We ran PBEsol on SnGeBi2Te5 (space group Cm) (+3.6% uniaxial strain along [100], other dimensions held) and found that its mean distance to the closest neighbouring atom is 2.950 angstrom, its minimum first-shell coordination distance d_min of Ge is 2.830 angstrom and its longest Ge bond length in the first coordination shell is 3.244 angstrom. When InAlP2 (space group P-4m2) (+1% biaxial strain in the (001) plane, other dimensions held) is calculated with PBE, the mean distance to the closest neighbouring atom is 2.459 angstrom, the minimum first-shell coordination distance d_min of P is 2.421 angstrom and the longest P bond length in the first coordination shell is 2.573 angstrom. We ran PBE on ordered Cd0.5Zn0.5P2 (space group No. 22) (fixed CdZnAs4 cell) and found that its mean distance to the closest neighbouring atom is 2.389 angstrom and its mean distance between the phosphorus site and the 4 closest atoms is 2.471 angstrom. We ran PBEsol on Al4NiCo2Ir (space group No. 47) (-2.25% equibiaxial strain in (001), other strain components zero) and found that its mean distance to the closest neighbouring atom is 2.434 angstrom, its minimum first-shell coordination distance d_min of Co is 2.404 angstrom and its longest Co bond length in the first coordination shell is 2.448 angstrom. When MgGeC2N4 (space group C2/m) (on the lattice of MgSnC2N4) is calculated with PBE, the mean distance to the closest neighbouring atom is 1.528 angstrom and the mean distance between the germanium site and the 6 closest atoms is 2.492 angstrom. We ran PBEsol on a free-standing 2D crystal of ReMoSe4 (isotropic in-plane strain of +2%) and found that its mean distance to the closest neighbouring atom is 2.506 angstrom, its separation of the outermost nuclei along the surface normal is 3.509 angstrom, its minimum first-shell coordination distance d_min of Se is 2.485 angstrom and its longest Se bond length in the first coordination shell is 2.590 angstrom. When PbH4 (space group Cmcm) (on the lattice of SnH4) is calculated with PBEsol, the mean distance to the closest neighbouring atom is 1.098 angstrom and the mean distance between the lead site and the 3 closest atoms is 2.649 angstrom. When Al4HfZrC5 (space group R3m) (+2.4% biaxial strain in the (0001) plane, other dimensions held) is calculated with PBEsol, the mean distance to the closest neighbouring atom is 2.110 angstrom, the minimum first-shell coordination distance d_min of Zr is 2.383 angstrom and the longest Zr bond length in the first coordination shell is 2.397 angstrom. We ran PBE on PbCrO3 (space group Pm-3m) (on the lattice of PbVO3) and found that its mean distance to the closest neighbouring atom is 2.115 angstrom and its mean distance between the chromium site and the 6 closest atoms is 1.954 angstrom. When Al4La (space group No. 139) (fixed SrAl4 cell) is calculated with PBEsol, the mean distance to the closest neighbouring atom is 2.774 angstrom and the mean distance between the lanthanum site and the 16 closest atoms is 3.469 angstrom. We ran PBE on a sheet of BN (-2.4% uniaxial strain along a shortest lattice vector) and found that its mean distance to the closest neighbouring atom is 1.431 angstrom, its separation of the outermost nuclei along the surface normal is 0.000 angstrom, its minimum first-shell coordination distance d_min of B is 1.431 angstrom, its longest B bond length in the first coordination shell is 1.449 angstrom and its in-plane strain perpendicular to the loading direction is 0.551 %. We ran PBE+D3(BJ) on 1T-stannic selenide (+1.5% uniaxial deformation along [1-100], cell otherwise fixed) and found that its mean distance to the closest neighbouring atom is 2.730 angstrom, its minimum first-shell coordination distance d_min of Se is 2.730 angstrom and its longest Se bond length in the first coordination shell is 2.747 angstrom. When a free-standing 2D crystal of SnHf3Se2S6 (isotropic in-plane strain of +1.5%) is calculated with PBEsol, the mean distance to the closest neighbouring atom is 2.575 angstrom, the separation of the outermost nuclei along the surface normal is 3.237 angstrom, the minimum first-shell coordination distance d_min of Hf is 2.543 angstrom and the longest Hf bond length in the first coordination shell is 2.686 angstrom. When rhombohedral LaGaO3 (+2.4% equibiaxial strain in (0001), other strain components zero) is calculated with PBE, the mean distance to the closest neighbouring atom is 2.122 angstrom, the minimum first-shell coordination distance d_min of La is 2.437 angstrom and the longest La bond length in the first coordination shell is 2.437 angstrom. When Mg6SiSnGe (space group No. 44) (+2.4% equibiaxial strain in (010), other strain components zero) is calculated with PBE, the mean distance to the closest neighbouring atom is 2.827 angstrom, the minimum first-shell coordination distance d_min of Ge is 2.829 angstrom and the longest Ge bond length in the first coordination shell is 2.861 angstrom. We ran PBEsol on NbTaCN (space group No. 156) (+1.5% uniaxial deformation along [0001], cell otherwise fixed) and found that its mean distance to the closest neighbouring atom is 2.047 angstrom, its minimum first-shell coordination distance d_min of C is 2.043 angstrom and its longest C bond length in the first coordination shell is 2.089 angstrom. We ran PBEsol on a free-standing 2D crystal of ordered AlSe0.5S0.5 and found that its mean distance to the closest neighbouring atom is 2.380 angstrom, its separation of the outermost nuclei along the surface normal is 4.837 angstrom, its a is 3.629 angstrom and its mean distance between the aluminum site and the 4 closest atoms is 2.431 angstrom. When ordered Ta0.75Nb0.25S2 (space group No. 25) (+1% equibiaxial strain in (010), other strain components zero) is calculated with PBE+D3(BJ), the mean distance to the closest neighbouring atom is 2.471 angstrom, the minimum first-shell coordination distance d_min of Ta is 2.460 angstrom and the longest Ta bond length in the first coordination shell is 2.483 angstrom. When SbGaS3 (space group No. 161) (pressure: 0.5 GPa) is calculated with PBEsol (remark: doubtful), the mean distance to the closest neighbouring atom is 2.416 angstrom. When a free-standing 2D crystal of Sn2Hf2TeS3Se4 (isotropic in-plane strain of +1%) is calculated with PBE, the mean distance to the closest neighbouring atom is 2.592 angstrom, the separation of the outermost nuclei along the surface normal is 3.354 angstrom, the minimum first-shell coordination distance d_min of Hf is 2.440 angstrom and the longest Hf bond length in the first coordination shell is 3.011 angstrom. When Mo3W3B2P2 (space group No. 38) (+2% equibiaxial strain in (001), other strain components zero) is calculated with PBEsol, the mean distance to the closest neighbouring atom is 2.266 angstrom, the minimum first-shell coordination distance d_min of W is 2.330 angstrom and the longest W bond length in the first coordination shell is 3.133 angstrom. We ran PBEsol on Co4ZrCaSi4 (space group No. 12) (-2.25% uniaxial deformation along [010], cell otherwise fixed) and found that its mean distance to the closest neighbouring atom is 2.341 angstrom, its minimum first-shell coordination distance d_min of Zr is 2.867 angstrom and its longest Zr bond length in the first coordination shell is 3.069 angstrom. We ran PBE on PbSi2C3 (space group No. 44) (+2.4% uniaxial deformation along [010], cell otherwise fixed) and found that its mean distance to the closest neighbouring atom is 1.972 angstrom, its minimum first-shell coordination distance d_min of C is 1.910 angstrom and its longest C bond length in the first coordination shell is 1.951 angstrom. We ran rVV10 on GaGe2SbTe5 (space group No. 156) (+1.5% equibiaxial strain in (0001), other strain components zero) and found that its mean distance to the closest neighbouring atom is 2.987 angstrom, its minimum first-shell coordination distance d_min of Ge is 2.980 angstrom and its longest Ge bond length in the first coordination shell is 3.128 angstrom.